According to PBEsol, Ta2Se3 (space group P21/m) ((100) in-plane biaxial strain of +1.2%) has a lowest optical phonon at the zone centre (negative if imaginary) of 75.74 cm⁻¹.

At the PET-OMat-S (machine-learned potential) level, Zr2NiAg (space group Fm-3m) shows a volume of 18.5 Å³ per atom.